Formula & Symmetry & Method & Result \\
\hline
tetragonal Cu2GeInTe4 & I-42m & r2SCAN+rVV10 & Cu–Te nearest-neighbor distance 2.56 angstrom; Ge–Te nearest-neighbor distance 2.76 angstrom; In–Te nearest-neighbor distance 2.81 angstrom \\
orthorhombic Ga2LaPdPt2 & Cmmm & DFT-r2SCAN & Pt–Ga nearest-neighbor distance 2.57 angstrom; Pd–Ga nearest-neighbor distance 2.58 angstrom; La–Ga nearest-neighbor distance 3.25 angstrom \\
tetragonal Ag9GaZn2 & P4/mmm & DFT-r2SCAN & shortest Ag–Ag distance 2.85 angstrom; Ag–Zn nearest-neighbor distance 2.85 angstrom; Ag–Ga nearest-neighbor distance 2.86 angstrom \\
cubic F6InMo & Fm-3m & r2SCAN+U & Mo–F nearest-neighbor distance 2.06 angstrom; In–F nearest-neighbor distance 2.07 angstrom \\
SrMgAl2 & Cmcm & DFT-r2SCAN & shortest Al–Al distance 2.66 angstrom; Mg–Al nearest-neighbor distance 3.02 angstrom; Sr–Mg nearest-neighbor distance 3.34 angstrom \\
monoclinic Fe3MgP2 & C2/m & DFT-r2SCAN & Fe–P nearest-neighbor distance 2.13 angstrom; Mg–P nearest-neighbor distance 2.78 angstrom \\
trigonal CeHSiZn & P3m1 & DFT-r2SCAN & Zn–H nearest-neighbor distance 1.84 angstrom; Zn–Si nearest-neighbor distance 2.42 angstrom; Ce–H nearest-neighbor distance 2.43 angstrom \\
monoclinic C18H16ClNO & P2_1 & r2SCAN+rVV10 & C–H nearest-neighbor distance 1.08 angstrom; shortest C–C distance 1.34 angstrom; C–N nearest-neighbor distance 1.44 angstrom; O–N nearest-neighbor distance 1.44 angstrom; C–Cl nearest-neighbor distance 1.74 angstrom \\
cubic AgHf2S4 & Fd-3m & DFT-r2SCAN & Ag–S nearest-neighbor distance 2.47 angstrom; Hf–S nearest-neighbor distance 2.57 angstrom \\
trigonal Bi2CsRbSn2 & P3m1 & r2SCAN+rVV10 & Sn–Bi nearest-neighbor distance 3.00 angstrom; Rb–Bi nearest-neighbor distance 3.70 angstrom; Cs–Bi nearest-neighbor distance 3.84 angstrom \\
triclinic C11H15NO5 & P-1 & r2SCAN+rVV10 & C–H nearest-neighbor distance 1.08 angstrom; C–O nearest-neighbor distance 1.21 angstrom; shortest C–C distance 1.33 angstrom; C–N nearest-neighbor distance 1.38 angstrom \\
tetragonal As4Ir3La2Pt & P-4m2 & DFT-r2SCAN & Ir–As nearest-neighbor distance 2.45 angstrom; Pt–As nearest-neighbor distance 2.58 angstrom; La–As nearest-neighbor distance 3.27 angstrom \\